When Sc$_{4}$Pd$_{5}$Cu (P4/mmm) is calculated with DFT-r2SCAN, the field gradient Vzz (Cu) is 4.08 ×10²¹ V/m², the field gradient's asymmetry (Cu) is 0.00, the quadrupole coupling size (Cu) is 21.7 MHz and the highest NQR line (Cu) is 10.9 MHz.